Simulation summary

crystal  symmetry  system  functional  V/N [A^3/atom]
Ge3Si  P3m1  -  PBE  23.0
Nb2W2Mo  Cm  +1.5% biaxial strain in the (001) plane  PBEsol  16.4